Compound; Symmetry; Method; Density of states at the Fermi energy [per eV per atom]
Zr; R-3m, no. 166; DFT-r2SCAN; 1.02
Rb4Ce3ThS8; R-3m, no. 166; r2SCAN+rVV10; 0.64
SrMg2In3; P63/mmc, no. 194; DFT-r2SCAN; 0.48
Y6PdP2Se3; C2/m; DFT-r2SCAN; 0.48
Ca2YAg; P4mm; DFT-r2SCAN; 0.60
Mn3FeAsP3; Pm, no. 6; DFT-r2SCAN; 0.44
CaFeSi3; I4mm, no. 107; DFT-r2SCAN; 0.50
La5InAl4; P4/mmm, no. 123; DFT-r2SCAN; 0.30
AlRuIrO6; P-31c; DFT-r2SCAN; 0.41
V4CrAl; P2/m, no. 10; DFT-r2SCAN; 0.79
Sr2Mn3As2O2; I4/mmm, no. 139; DFT-r2SCAN; 0.27
TaMo2Te2Se4; P3m1, no. 156; r2SCAN+rVV10; 0.15
LaAgGa2; Pnma; DFT-r2SCAN; 0.097
TaS4I; C2/c, no. 15; r2SCAN+rVV10; 0.079
Y2RhIr; P4/mmm; DFT-r2SCAN; 0.44
MnCoB2; Pmc21, no. 26; DFT-r2SCAN; 0.39
Zr2CSe; R3m, no. 160; DFT-r2SCAN; 0.11
Ca3Pd5Zn6; Pmmn, no. 59; DFT-r2SCAN; 0.39
AgBiPtTe3; Pnma, no. 62; r2SCAN+rVV10; 0.18
La5Ru2Ag2; Cmce, no. 64; DFT-r2SCAN; 0.57
MgIn8Ga2; Cmmm, no. 65; DFT-r2SCAN; 0.47
Pt2VAl; P4/mmm, no. 123; DFT-r2SCAN; 0.32
ScNiGe2; R-3m; DFT-r2SCAN; 0.36
La6Ge2SbTe3; C2/m; r2SCAN+rVV10; 0.23